Calculated properties

compound, space group, theory, volume per atom [Å³/atom]
ZrSnS4, "P2/m, No. 10", DFT-LDA, 21.2